r²SCAN shifted to the HSE06 gap predicts that Rh3Fe2CuS8 (R3m) has a refractive index at 589 nm (E ⊥ c) of 3.93 and a n (E ∥ c, λ = 589 nm) of 3.05.
r2SCAN gives V3Cr13 (Amm2) an atomic volume of 12.9 Å^3/atom.
HSE06 predicts that PuAlPbO6 (P-31c) has a calculated Eg (direct) of 2.19 eV.
r2SCAN gives Hf2ZrNi4Bi2Sb2 (I-42m) an electron eff. mass (ab plane) of 1.3 m0 and an electron m* (∥ c) of 0.43 m0.
HSE06 gives VTlPS5 (C2/m) a calculated electronic band gap of 1.37 eV.
r2SCAN gives SrCa2MoN4 (Pbca) a me* (DOS) of 2.8 m0, an effective density of states at the conduction band edge at room temperature of 1.2e+20 cm^-3, a gap to the next-higher conduction band of 0.00 eV, a hole effective mass of 6.2 m0, a hole density-of-states effective mass of 10 m0 and a valence band effective density of states Nv at room temperature of 8.5e+20 cm^-3.
r²SCAN+rVV10 gives ThCe2Sr3As6 (C2/m) a main component Vzz of the EFG tensor at Th of 8.88 ×10²¹ V/m², a Th quadrupolar asymmetry parameter ηQ of 0.01, an absolute value of eQV_zz/h at the thorium nucleus of 668 MHz and a highest Th NQR frequency of 200 MHz.
r2SCAN gives Pd3Au2Zn2 (C2/m) a Fermi-level density of states of 0.35 per eV per atom.
r2SCAN gives Co2ZrSc (P4/mmm) an imaginary part of the dielectric constant due to interband transitions at 3 eV of 19 and an imaginary part of the dielectric constant due to interband transitions at 5 eV of 10.
r2SCAN gives RhSbS (P2_13) a main component Vzz of the EFG tensor at S of 3.96 ×10²¹ V/m², a S quadrupolar asymmetry parameter ηQ of 0.00, an absolute value of eQV_zz/h at the sulfur nucleus of 6.65 MHz and a highest S NQR frequency of 3.32 MHz.
r²SCAN+rVV10 predicts that Cs3ICl6 (Pbam) has a formation energy of -1.56 eV per atom.
r²SCAN+rVV10 gives PbCs4O4 (P2_1/c) a conduction-band effective mass of 0.55 m0.